Computed values

## YPt2Sn (space group Fm-3m)
optB88-vdW results
mean density of states in a window of roughly ±0.2 eV centred on E_F: 0.511 states/eV per atom
mean Fermi speed: 7.560 10⁵ m/s

## AlAs (space group F-43m), on the lattice of AlP
GW (G0W0 from PBE) results
theoretical energy gap: 1.9 eV
measured: unstrained AlAs (F-43m): band gap = 2.16 eV (approximate)

## GeSi3 (space group P-4m2), under +4.5% shear between [110] and [001]
LDA results
total energy per atom referenced to zero strain: 9.508 meV per atom
shearing stress (τ): 3.254 GPa

## MgZnO2 (space group R3m), [11-20] axis strained uniaxially by +0.75%
GGA-PBEsol results
unit-cell edge length a: 3.227 Å
cell length c: 15.67 Å
density: 4.265 g cm⁻³
mean distance to the closest neighbouring atom: 1.968 Å
minimum distance from Zn to its nearest neighbors: 1.968 Å
longest Zn–X distance (X = first-shell neighbor): 1.985 Å

## rocksalt cesium fluoride, biaxially strained by -2% in the (001) plane
GLLB-SC results
remark: doubtful
electron band mass: 0.44 mₑ

## GaBP2 (space group P3m1), biaxially strained by +2% in the (0001) plane
GGA-PBE results
volume: 17 A^3/atom

## SiSn (space group P-6m2), biaxially strained by +2.25% in the (0001) plane
HSE06 results
remark: doubtful: the step to a band edge, which was taken from another method's bands, may not hold here
theoretical direct band gap: 0.379 eV

## YScGa2N4 (space group P4mm), on the lattice of YScIn2N4
r²SCAN results
electron band mass: 0.14 mₑ